{"compound": "Ga5P4Sb", "space_group": "I-4", "method": "DFT (LDA)", "hole mass (harmonic mean over directions) [m_e]": 0.163}
{"compound": "Zn3Ca2S4Te", "space_group": "R3m, no. 160", "method": "DFT (r2SCAN)", "hole mass (harmonic mean over directions) [m_e]": 0.669}
{"compound": "Ca4AsBiO", "space_group": "I4mm", "method": "AM05", "hole mass (harmonic mean over directions) [m_e]": 0.255}
{"compound": "Zn4BeSeTe4", "space_group": "R3m, no. 160", "method": "DFT (r2SCAN)", "hole mass (harmonic mean over directions) [m_e]": 0.285}
{"compound": "AlGeSe", "space_group": "R-3m, no. 166", "method": "r2SCAN+D3(BJ)", "hole mass (harmonic mean over directions) [m_e]": 0.211}
{"compound": "magnesium pyrovanadate", "space_group": "C2/m, no. 12", "method": "DFT (r2SCAN)", "hole mass (harmonic mean over directions) [m_e]": 2.087}
{"compound": "TaFeSrBaO6", "space_group": "F-43m, no. 216", "method": "DFT-PBEsol", "remark": "not the ground state; doubtful: the gap is so narrow that the bands may be inverted", "hole mass (harmonic mean over directions) [m_e]": 0.690}
{"compound": "GaAlAgKS4", "space_group": "I-4, no. 82", "method": "AK13", "hole mass (harmonic mean over directions) [m_e]": 3.201}
{"compound": "SrBa2B2O6", "space_group": "R-3m, no. 166", "method": "TASK", "remark": "doubtful", "hole mass (harmonic mean over directions) [m_e]": 1.910}
{"compound": "Ga4InCuS8", "space_group": "P-42m, no. 111", "method": "DFT (r2SCAN)", "remark": "doubtful", "hole mass (harmonic mean over directions) [m_e]": 1.547}
{"compound": "AgBS2", "space_group": "I-42d, no. 122", "method": "DFT (LDA)", "hole mass (harmonic mean over directions) [m_e]": 0.664, "highest zone-centre vibration of the computed cell [cm⁻¹]": 678.0}
{"compound": "Au2K2SeS3", "space_group": "Amm2, no. 38", "method": "DFT (r2SCAN)", "hole mass (harmonic mean over directions) [m_e]": 1.997, "highest zone-centre vibration of the computed cell [cm⁻¹]": 325.2, "energy of mixing from KAuSe2 and KAuS2 in the P4/mbm structure [meV/atom]": 4.190}
{"compound": "Au2CdSiS4", "space_group": "I-42m", "method": "DFT (LDA)", "hole mass (harmonic mean over directions) [m_e]": 0.183, "highest zone-centre vibration of the computed cell [cm⁻¹]": 487.7}
{"compound": "Al2CuLiSe4", "space_group": "I-4, no. 82", "method": "DFT (r2SCAN)", "hole mass (harmonic mean over directions) [m_e]": 0.839}
{"compound": "Ga4InP3As2", "space_group": "R3m, no. 160", "method": "MGGAC", "hole mass (harmonic mean over directions) [m_e]": 0.279}
{"compound": "NbAlMg2O6", "space_group": "Fm-3m, no. 225", "method": "r2SCAN+rVV10", "remark": "doubtful", "hole mass (harmonic mean over directions) [m_e]": 1.376}
{"compound": "Pb5SSe2Te2", "space_group": "R3m, no. 160", "method": "DFT (r2SCAN)", "remark": "doubtful", "hole mass (harmonic mean over directions) [m_e]": 0.141}
{"compound": "Sc2Si4O11", "space_group": "P-1, no. 2", "method": "HSE06+D3(BJ)", "remark": "doubtful", "hole mass (harmonic mean over directions) [m_e]": 5.429}
{"compound": "ordered Sc0.5Al0.5N", "space_group": "R-3m, no. 166", "method": "DFT-PBEsol", "hole mass (harmonic mean over directions) [m_e]": 0.442, "shear modulus (Hill average) [GPa]": 166.7, "Young's modulus (Hill average) [GPa]": 403.4, "elastic constant C11 [GPa]": 469.3, "elastic constant C12 [GPa]": 128.4}
{"compound": "Hf2CN4", "space_group": "P-3m1, no. 164", "method": "SCAN", "hole mass (harmonic mean over directions) [m_e]": 1.298}
{"compound": "Au3Cs3P2", "space_group": "R-3m, no. 166", "method": "DFT-PBEsol", "hole mass (harmonic mean over directions) [m_e]": 0.704, "shear modulus (Hill average) [GPa]": 6.89, "Young's modulus (Hill average) [GPa]": 18.70, "elastic constant C11 [GPa]": 29.48, "elastic constant C12 [GPa]": 10.88}
{"compound": "Li3BiS4", "space_group": "I-42m", "method": "mBEEF", "hole mass (harmonic mean over directions) [m_e]": 0.753}
{"compound": "CdZn2MgS3Se", "space_group": "Cm, no. 8", "method": "vdW-DF-C09", "hole mass (harmonic mean over directions) [m_e]": 0.390, "energy of mixing from MgCd3S3Se and MgZn3S3Se in the Cm structure [meV/atom]": 6.168}
{"compound": "AgCu3Ge2S4Te2", "space_group": "P1, no. 1", "method": "r2SCAN+D3(BJ)", "hole mass (harmonic mean over directions) [m_e]": 0.252, "energy of mixing from Ag2GeS2Te and Cu2GeS2Te in the Imm2 structure [meV/atom]": 3.751}